Simulation summary

ωB97M-V/C-PCM//B3LYP-D4 gives the aqueous cleavage of the Si-H bond of Si(GeH3)(SiH3)(OH)-H (a cluster model of SiGe) by water (3 further explicit waters, in pure water, an alternative to the lowest path found, associative path) (remark: this method missed its lab check; a structure keeps a stray imaginary mode) a Gibbs energy barrier at 25 °C (largest rise from the reactants or any minimum reached first) of 114.4 kJ/mol.
PBE0-D3(BJ)/SMD//B3LYP-D4 predicts that the aqueous cleavage of the Ge-F bond of [GeF5-F]²⁻ by water (helped by HF) (3 further explicit waters, etchant at 1 mol/L, an alternative to the lowest path found, dissociative path) (remark: this method missed its lab check; continuum solvation is poor at so high a charge) has a Gibbs energy barrier at 25 °C (largest rise from the reactants or any minimum reached first) of 79.7 kJ/mol.
r2SCAN-D4/SMD//B3LYP-D4 predicts that the aqueous cleavage of the Si-Ge bond of SiH(GeH3)(OH)-GeH3 (a cluster model of SiGe) by F⁻ (3 further explicit waters, etchant at 1 mol/L, associative path) (remark: this method missed its lab check; ωB97M-V's barriers for Ge and SiGe are far above those from measured etch rates) has a Gibbs energy barrier at 25 °C (largest rise from the reactants or any minimum reached first) of 36.4 kJ/mol and a log10 of the Eyring rate per bond in s⁻¹ (25 °C, 1 mol/L of etchant) of 6.4.
ωB97M-V/SMD//B3LYP-D4 predicts that the aqueous cleavage of the Si-O bond of Si(OSiH3)2(OH)-OSiH3 (a cluster model of SiO2) by water (helped by H2SO4) (3 further explicit waters, etchant at 1 mol/L, its parts already together, associative path) (remark: this method missed its lab check) has a Gibbs energy barrier at 25 °C (largest rise from the reactants or any minimum reached first) of 73.6 kJ/mol and a log10 of the Eyring rate per bond in s⁻¹ (25 °C, 1 mol/L of preassociated etchant) of -0.1.
ωB97M-V/SMD//B3LYP-D4 predicts that Ge-Si bond breaking by HF2⁻(aq) in SiGe modeled as a GeHF2-SiH3 cluster (extra explicit waters: 3, etchant: 1 M, mechanism: associative) (remark: this method missed its lab check; B3LYP-D4 and ωB97M-V disagree, so the saddle may be misplaced; ωB97M-V's barriers for Ge and SiGe are far above those from measured etch rates) has a Gibbs energy barrier at 25 °C (largest rise from the reactants or any minimum reached first) of 148.2 kJ/mol, a log10 of the Eyring rate per bond in s⁻¹ (25 °C, 1 mol/L of etchant) of -13.2 and a log10 of the second-order Eyring rate constant per bond in L mol⁻¹ s⁻¹ (25 °C, dilute limit) of -13.2.
ωB97M-V/C-PCM//B3LYP-D4 predicts that the breaking of the Ge-O bond in a cluster model of GeO2, GeCl(OH)2-OGeH3, on reaction with F⁻ in the aqueous phase (with 3 extra explicit water molecules and 1 M etchant, via an associative route other than the lowest route identified) (remark: this method missed its lab check) has a Gibbs energy barrier at 25 °C (largest rise from the reactants or any minimum reached first) of 82.4 kJ/mol.
PBE0-D3(BJ)/SMD//B3LYP-D4 predicts that the aqueous cleavage of the Si-P bond of SiH2(OH)-PH2 (a cluster model of phosphorus-doped silicon) by OH⁻ (3 further explicit waters, etchant at 1 mol/L, associative path) (remark: this method missed its lab check) has a Gibbs energy barrier at 25 °C (largest rise from the reactants or any minimum reached first) of 57.9 kJ/mol and a log10 of the Eyring rate per bond in s⁻¹ (25 °C, 1 mol/L of etchant) of 2.7.
LC-ωPBE-D3(BJ)/SMD//B3LYP-D4 gives the aqueous cleavage of the Si-O bond of Si(OSiH3)2(SiH3)-OSiH3 (a cluster model of silicon's native oxide) by acid hydrolysis with H3O⁺ (extra explicit waters: 3, etchant: 1 M, mechanism: associative) (remark: this method missed its lab check; probably too high, as the hydronium must stay beside the bond) a Gibbs energy barrier at 25 °C (largest rise from the reactants or any minimum reached first) of 96.0 kJ/mol and a log10 of the Eyring rate per bond in s⁻¹ (25 °C, 1 mol/L of etchant) of -4.0.
LC-ωPBE-D3(BJ)/SMD//B3LYP-D4 predicts that V-O bond breaking by HCl(aq) in V2O5 modeled as a VO(OH)2-OVO(OH)2 cluster (alternative to the lowest reaction path found, bond from metal to entering group formed first, 3 extra explicit waters, c(etchant) = 1 mol/L, etchant fragments already together) (remark: this method missed its lab check; the metal has fewer neighbors than in many solids, so may react far more easily than its film; the metal may hold too few waters; ωB97M-V's barriers on metals are below measured ones; forms with a further bridge, which can be much lower, were left out) has a Gibbs energy barrier at 25 °C (largest rise from the reactants or any minimum reached first) of 58.7 kJ/mol.
PBE0-D3(BJ)/SMD//B3LYP-D4 predicts that aqueous-phase HF2⁻ attack cleaving the Sn–N linkage of the Sn(OH)3-NHSn(OH)3 cluster representing an oxidized tin nitride surface (explicit solvation by 3 further H2O, 1 mol dm⁻³ etchant, mechanism in which the metal first coordinates the new ligand) (remark: this method missed its lab check; the metal has fewer neighbors than in many solids, so may react far more easily than its film; the metal may hold too few waters; ωB97M-V's barriers on metals are below measured ones; forms with a further bridge, which can be much lower, were left out) has a Gibbs energy barrier at 25 °C (largest rise from the reactants or any minimum reached first) of 58.0 kJ/mol and a log10 of the Eyring rate per bond in s⁻¹ (25 °C, 1 mol/L of etchant) of 2.6.
r2SCAN-D4/SMD//B3LYP-D4 predicts that Si–O bond cleavage in the silicon oxynitride cluster model Si(NHSiH3)2(OH)-OSiH3 by H3PO4 in aqueous solution (with 3 extra explicit water molecules and 1 M etchant, via an associative route other than the lowest route identified) (remark: this method missed its lab check) has a Gibbs energy barrier at 25 °C (largest rise from the reactants or any minimum reached first) of 62.7 kJ/mol.
ωB97M-V/SMD//B3LYP-D4 gives the cleavage of the Si–Si bond in the Si cluster model Si(SiH3)2(OH)-SiH3 by HF in water (no further explicit waters, etchant at 1 mol/L, direct path with no adduct) (remark: this method missed its lab check) a Gibbs energy barrier at 25 °C (largest rise from the reactants or any minimum reached first) of 160.6 kJ/mol, a log10 of the Eyring rate per bond in s⁻¹ (25 °C, 1 mol/L of etchant) of -15.3 and a log10 of the second-order Eyring rate constant per bond in L mol⁻¹ s⁻¹ (25 °C, dilute limit) of -15.3.
PBE0-D3(BJ)/SMD//B3LYP-D4 predicts that the rupture of the Si–Cl bond in SiCl2(OH)-Cl by hydrolysis in aqueous medium with HF as promoter (with 3 extra explicit water molecules and 1 M etchant, via an associative route other than the lowest route identified) (remark: this method missed its lab check) has a Gibbs energy barrier at 25 °C (largest rise from the reactants or any minimum reached first) of 58.4 kJ/mol.
ωB97M-V/SMD//B3LYP-D4 predicts that the breaking of the Ge-Si bond in a cluster model of SiGe, Ge(OH)3-SiH3, on reaction with F⁻ in the aqueous phase (extra explicit waters: 3, etchant: 1 M, mechanism: associative) (remark: this method missed its lab check; ωB97M-V's barriers for Ge and SiGe are far above those from measured etch rates) has a Gibbs energy barrier at 25 °C (largest rise from the reactants or any minimum reached first) of 140.9 kJ/mol, a log10 of the Eyring rate per bond in s⁻¹ (25 °C, 1 mol/L of etchant) of -11.9 and a log10 of the second-order Eyring rate constant per bond in L mol⁻¹ s⁻¹ (25 °C, dilute limit) of -11.9.
ωB97M-V/C-PCM//B3LYP-D4 predicts that the aqueous cleavage of the Si-Si bond of SiH2-SiH2 in the ring SiH2(SiH2)4 (a cluster model of amorphous silicon) by F⁻ (extra explicit waters: 3, etchant: 1 M, mechanism: associative) (remark: this method missed its lab check) has a Gibbs energy barrier at 25 °C (largest rise from the reactants or any minimum reached first) of 76.7 kJ/mol and a log10 of the Eyring rate per bond in s⁻¹ (25 °C, 1 mol/L of etchant) of -0.6.
r2SCAN-D4/SMD//B3LYP-D4 predicts that Si–O bond cleavage in Si(OH)3-OHf(OH)3 (hafnium silicate cluster model) by H3PO4 in aqueous solution (extra explicit waters: 3, etchant: 1 M, mechanism: associative) (remark: this method missed its lab check; the metal has fewer neighbors than in many solids, so may react far more easily than its film; the metal may hold too few waters; forms with a further bridge, which can be much lower, were left out) has a Gibbs energy barrier at 25 °C (largest rise from the reactants or any minimum reached first) of 65.7 kJ/mol and a log10 of the Eyring rate per bond in s⁻¹ (25 °C, 1 mol/L of etchant) of 1.3.
DLPNO-CCSD(T)/CBS//B3LYP-D4 plus ωB97M-V/SMD solvation predicts that Si-O bond breaking by OH⁻(aq) in SiO2 modeled as a Si(OH)2F-OSiH3 cluster (with 3 extra explicit water molecules and 1 M etchant, via an associative route other than the lowest route identified) (remark: this method missed its lab check) has a Gibbs energy barrier at 25 °C (largest rise from the reactants or any minimum reached first) of 67.1 kJ/mol.
LC-ωPBE-D3(BJ)/SMD//B3LYP-D4 gives the aqueous cleavage of the Si-As bond of Si(OH)3-AsH2 (a cluster model of arsenic-doped silicon) by OH⁻ (3 further explicit waters, etchant at 1 mol/L, associative path) (remark: this method missed its lab check) a Gibbs energy barrier at 25 °C (largest rise from the reactants or any minimum reached first) of 57.4 kJ/mol and a log10 of the Eyring rate per bond in s⁻¹ (25 °C, 1 mol/L of etchant) of 2.7.
r2SCAN-D4/SMD//B3LYP-D4 predicts that the aqueous cleavage of the Ga-O bond of Ga(OH)2(H2O)-OZn(OH)(H2O)2 (a cluster model of an oxide of In, Ga, Zn or Sn, such as IGZO or ITO) by H3PO4 (3 further explicit waters, etchant at 1 mol/L, a path on which the metal first binds the new group) (remark: this method missed its lab check; the metal has fewer neighbors than in many solids, so may react far more easily than its film; the metal may hold too few waters; ωB97M-V's barriers on metals are below measured ones; forms with a further bridge, which can be much lower, were left out) has a Gibbs energy barrier at 25 °C (largest rise from the reactants or any minimum reached first) of 41.9 kJ/mol and a log10 of the Eyring rate per bond in s⁻¹ (25 °C, 1 mol/L of etchant) of 5.5.
r2SCAN-D4/SMD//B3LYP-D4 gives the aqueous cleavage of the Ge-O bond of Ge(OH)F2-OGe(OH)3 (a cluster model of GeO2) by acid hydrolysis with H3O⁺ (3 further explicit waters, etchant at 1 mol/L, associative path) (remark: this method missed its lab check; probably too high, as the hydronium must stay beside the bond) a Gibbs energy barrier at 25 °C (largest rise from the reactants or any minimum reached first) of 46.6 kJ/mol and a log10 of the Eyring rate per bond in s⁻¹ (25 °C, 1 mol/L of etchant) of 4.6.
r2SCAN-D4/SMD//B3LYP-D4 predicts that Ga-As bond breaking by H3PO4(aq) in GaAs modeled as a Ga(OH)2(H2O)-AsH2 cluster (explicit solvation by 3 further H2O, 1 mol dm⁻³ etchant, mechanism in which the metal first coordinates the new ligand) (remark: this method missed its lab check; the metal has fewer neighbors than in many solids, so may react far more easily than its film; the metal may hold too few waters; ωB97M-V's barriers on metals are below measured ones) has a Gibbs energy barrier at 25 °C (largest rise from the reactants or any minimum reached first) of 58.8 kJ/mol and a log10 of the Eyring rate per bond in s⁻¹ (25 °C, 1 mol/L of etchant) of 2.5.
PBE0-D3(BJ)/SMD//B3LYP-D4 predicts that the aqueous cleavage of the Si-O bond of SiF3-OSO2OH (a cluster model of SiO2 in sulfuric acid) by F⁻ (with 3 extra explicit water molecules and 1 M etchant, via an associative route other than the lowest route identified) (remark: this method missed its lab check) has a Gibbs energy barrier at 25 °C (largest rise from the reactants or any minimum reached first) of 23.1 kJ/mol.
r2SCAN-D4/SMD//B3LYP-D4 predicts that the HF2⁻-induced splitting of the Si–N bond of the water-solvated silicon nitride cluster Si(NH2)(OH)2-N(SiH3)2 (with 3 extra explicit water molecules and 1 M etchant, via an associative route other than the lowest route identified) (remark: this method missed its lab check; ωB97M-V's Si-N barriers are far below those from measured etch rates) has a Gibbs energy barrier at 25 °C (largest rise from the reactants or any minimum reached first) of 64.9 kJ/mol.
r2SCAN-D4/SMD//B3LYP-D4 predicts that the aqueous cleavage of the Ge-Si bond of Ge(OH)2F-SiH3 (a cluster model of SiGe) by water (3 further explicit waters, in pure water, associative path) (remark: this method missed its lab check; ωB97M-V's barriers for Ge and SiGe are far above those from measured etch rates) has a Gibbs energy barrier at 25 °C (largest rise from the reactants or any minimum reached first) of 171.6 kJ/mol and a log10 of the Eyring rate per bond in s⁻¹ (25 °C, in pure water) of -17.3.
r2SCAN-D4/SMD//B3LYP-D4 gives the oxidation of the Si-Si bond in the silicon cluster model Si(OH)3-SiH3 by H2O2 in aqueous solution (extra explicit H2O: 6, etchant: 1 mol/L, reaction type: multistep oxidation) (remark: this method missed its lab check) a Gibbs energy barrier at 25 °C (largest rise from the reactants or any minimum reached first) of 54.6 kJ/mol and a log10 of the Eyring rate per bond in s⁻¹ (25 °C, 1 mol/L of etchant) of 3.2.
PBE0-D3(BJ)/SMD//B3LYP-D4 predicts that HF-induced splitting of Si(OSiH3)(OH)2-OH (SiO2 model cluster) at its Si–O bond with H3O⁺ as co-reactant under aqueous conditions (1 M pre-complexed etchant, +3 explicit H2O, associative route, alternative to the lowest route found) (remark: this method missed its lab check) has a Gibbs energy barrier at 25 °C (largest rise from the reactants or any minimum reached first) of 70.6 kJ/mol.
LC-ωPBE-D3(BJ)/SMD//B3LYP-D4 gives SiH(SiH3)2-H + F⁻ (aqueous Si-H cleavage, Si cluster model) (1 further explicit water, etchant at 1 mol/L, associative path) (remark: this method missed its lab check; with so few waters the separated reactants lie too high, so the etchant seems too reactive) a Gibbs energy barrier at 25 °C (largest rise from the reactants or any minimum reached first) of 83.2 kJ/mol and a log10 of the Eyring rate per bond in s⁻¹ (25 °C, 1 mol/L of etchant) of -1.8.
ωB97M-V/SMD//B3LYP-D4 predicts that the aqueous oxidation of the Si-B bond of SiH2(OH)-BH3⁻ (a cluster model of boron-doped silicon) by peracetic acid (oxidation in a single elementary step, 1 molar etchant, 3 more waters included explicitly) (remark: this method missed its lab check) has a Gibbs energy barrier at 25 °C (largest rise from the reactants or any minimum reached first) of 106.9 kJ/mol, a log10 of the Eyring rate per bond in s⁻¹ (25 °C, 1 mol/L of etchant) of -5.9 and a log10 of the second-order Eyring rate constant per bond in L mol⁻¹ s⁻¹ (25 °C, dilute limit) of -5.9.
r2SCAN-D4/SMD//B3LYP-D4 predicts that the aqueous cleavage of the Si-N bond of Si(NHSiH3)2F-NHSiH3 (a cluster model of silicon nitride) by water (helped by H2PO4⁻) (3 further explicit waters, etchant at 1 mol/L, an alternative to the lowest path found, associative path) (remark: this method missed its lab check; ωB97M-V's Si-N barriers are far below those from measured etch rates) has a Gibbs energy barrier at 25 °C (largest rise from the reactants or any minimum reached first) of 40.0 kJ/mol.
PBE0-D3(BJ)/SMD//B3LYP-D4 predicts that the aqueous cleavage of the Si-O bond of Si(OH)2-O in the ring Si(OH)2O(Si(OH)2O)3 (a cluster model of SiO2) by water (helped by H3PO4) (extra explicit waters: 3, etchant: 1 M, mechanism: associative) (remark: this method missed its lab check) has a Gibbs energy barrier at 25 °C (largest rise from the reactants or any minimum reached first) of 85.9 kJ/mol and a log10 of the Eyring rate per bond in s⁻¹ (25 °C, 1 mol/L of etchant) of -2.3.
DLPNO-CCSD(T)/CBS//B3LYP-D4 plus ωB97M-V/SMD solvation gives the aqueous reaction Si(NH2)2F-NHSiH3 + F⁻ (Si–N cleavage, SiN_x cluster model) (extra explicit waters: 3, etchant: 1 M, mechanism: associative) (remark: this method missed its lab check; ωB97M-V's Si-N barriers are far below those from measured etch rates) a Gibbs energy barrier at 25 °C (largest rise from the reactants or any minimum reached first) of 79.0 kJ/mol and a log10 of the Eyring rate per bond in s⁻¹ (25 °C, 1 mol/L of etchant) of -1.0.
ωB97M-V/SMD//B3LYP-D4 predicts that HF-induced splitting of NbO(OH)2-ONbO(OH)2 (Nb2O5 model cluster) at its Nb–O bond with H3O⁺ as co-reactant under aqueous conditions (3 further explicit waters, etchant at 1 mol/L, its parts already together, a second alternative to the lowest path found, a path on which the metal first binds the new group) (remark: this method missed its lab check; rough, as a constrained structure stands in for a saddle; the metal has fewer neighbors than in many solids, so may react far more easily than its film; the metal may hold too few waters; ωB97M-V's barriers on metals are below measured ones; forms with a further bridge, which can be much lower, were left out) has a Gibbs energy barrier at 25 °C (largest rise from the reactants or any minimum reached first) of 53.6 kJ/mol.